At the DFT-r2SCAN level, Ni8Ru (I4/mmm) shows a shear modulus of 107 GPa, a Young's modulus of 276 GPa, a Poisson ratio of 0.29, a density of 9.58 g/cm³, a hydrostatic bulk modulus of 221 GPa and a universal anisotropy index of 0.84. According to r2SCAN+U, Li3Mn(HPO4)(PO4) (P21) has a largest spin moment within a sphere of 4.26 μB, a mean spin splitting in the top 1 eV of filled states of 0.010 eV, a mean spin splitting in the bottom 1 eV of empty states of 0.007 eV and a best other order less best altermagnet of 0.0 meV per magnetic atom.